DFT results

Calculations on orthorhombic Al₃CuPtRh (space group No. 25) with DFT-r2SCAN yield a volume per atom of 16 Å³ per atom.
With PET-OMat-S (machine-learned potential), we obtain for triclinic As₄CdGe₂Mg (space group No. 1) a volume per atom of 26 Å³ per atom.